At the rev-vdW-DF2 level, CH3O adsorbed on Ru(10-15) precovered with 8.9 CO per nm² (1.35 nm² cell) (remark: the layer rearranges into a higher form than its reference, and a lower one may exist; the search may have missed a lower arrangement of the layer) shows a shortest O-Ru distance (adsorbate O, surface Ru) of 2.02 Å, a C–H bond distance in the adsorbate of 1.10 Å and a C–O bond distance in the adsorbate of 1.44 Å.